Computed values

## (10-13) trigonal Ti₃NbAl₂ surface [P-3m1, trigonal]
r2SCAN results
work function Φ: 4.04 eV

## Cd3O2S [Cc]
HSE06 results
mean atomic volume: 18.8 Å^3/atom